1. Hf3SnO8 (space group Cmmm): GLLB-SC theoretical minimum direct band gap 4.574 eV